First-principles data

[r2SCAN] Ge2 Pd1 (Cmce, no. 64): electronic DOS in a window of about ±0.4 eV centered on the Fermi energy = 0.330 states/eV per atom
[PBEsol] Hf2 N4 Zr1 (R3m, no. 160): lowest zone-center optical phonon frequency (negative if imaginary) = 64.48 cm⁻¹